First-principles data

* KBaPdTaO6 (Pnnm): r²SCAN+rVV10 shear modulus 87 GPa, Young's modulus 220 GPa
* CsIn2GaTh3Te3 (C2/m): r²SCAN+rVV10 shear modulus 20 GPa, Young's modulus 52 GPa